| Crystal | Case | Theory | Remark | Energy gained on bringing a W vacancy from far away to a neighbouring site [eV] | Vacancy exchange barrier with a neighboring W vacancy [eV] | Difference in vacancy-mediated diffusion activation energy from W self-diffusion, taken as barrier difference less vacancy binding energy [eV] |
|---|---|---|---|---|---|---|
| amorphous Ru46W28N26 with one W atom replaced by Pt | unweighted average over sites | PBEsol on r2SCAN geometries | not checked against measurements; a learned potential made the glass; only 2 sites gave a value; sites were chosen for an easy hop of the host's atom | -0.04 | 1.21 | -0.05 |
| Re on W's site in amorphous W64B20N16 | mean over sites | RPBE on r2SCAN geometries | not checked against measurements; a learned potential made the glass; sites were chosen for an easy hop of the host's atom | -0.24 | 0.70 | 0.19 |